Simulation summary

- Sc4TiN5(101) surface (space group I4/mmm), outermost layer half a plane of Sc, subsurface N and Ti: r2SCAN vacuum work function 3.36 eV
- LuV0.75Cr0.25O3 (space group Pnma), random alloy: r2SCAN+U atomic volume 10.9 Å³ per atom
- monoclinic AlNbO4 (space group C2/m), Al vacancy: r2SCAN with HSE06 band edges (remark: further charges may be stable) E(+/0) - E_VBM 1.19 eV, E_CBM - E(+/0) 3.49 eV, E(0/-) - E_VBM 1.56 eV, E_CBM - E(0/-) 3.11 eV, E(2-/3-) - E_VBM 2.31 eV, E_CBM - E(2-/3-) 2.36 eV
- Mg2Rh3Sb2(01-12) surface (space group R3m), outermost layer Mg, subsurface Mg and 2 Rh: r2SCAN vacuum work function 3.33 eV
- ZrNi2P2(001) surface (space group I4/mmm), outermost layer half a plane of Zr, subsurface P: r2SCAN E_surf 1.16 J/m²
- MgScGaO4 (space group Imma), Zn substituting for Ga: r2SCAN with HSE06 band edges (remark: further charges may be stable) zero-phonon line for electron capture in charge state 0 4.03 eV, E_rel (e⁻ capture at q = 0) 0.99 eV, avg. phonon energy (e⁻ capture at q = 0) 62 meV, lower bound on the Huang–Rhys factor S for electron capture in charge state 0 15.9, classical barrier for nonradiative electron capture in the 0 charge state 2.35 eV, E_em (radiative e⁻ capture, initial charge 0) 3.05 eV
- MgHg3Te4 (space group Pmn21), (010) surface, ending in Hg2Te2 over MgHgTe2, from the bulk band edges: HSE06 ionization potential 5.58 eV
- potassium tellurate(IV) (space group P-3), N substituting for O: r2SCAN with HSE06 band edges zero-phonon energy for hole capture at a centre of charge -1 2.58 eV, relaxation energy for hole capture in charge state -1 0.74 eV, average phonon energy for hole capture in charge state -1 53 meV, lower-bound estimate of the Huang–Rhys parameter S for hole trapping in charge state -1 14.0, classical energy barrier for hole capture by multiphonon emission at charge -1 1.13 eV, vertical emission energy for radiative hole capture by the -1 state 1.83 eV
- PrNi4Cd(100) surface (space group F-43m), outermost layer half a plane of Cd, subsurface 2 Ni: r2SCAN E_surf 1.61 J/m²
- BaAgBi(10-10) surface (space group P63/mmc), outermost layer Ag (out of AgBi), subsurface Bi (out of AgBi) and 2 Ba: r2SCAN+rVV10 scalar surface stress ½ Tr f (positive if tensile) -0.1 N/m
- CuIn3P2Te2 (space group P-4m2), Te on the P site: HSE06 E(+/0) - E_VBM 0.80 eV, E_CBM - E(+/0) 0.00 eV
- NiPt3(10-10) surface (space group P63/mmc), outermost layer NiPt, subsurface 2 Pt: r2SCAN vacuum work function 5.30 eV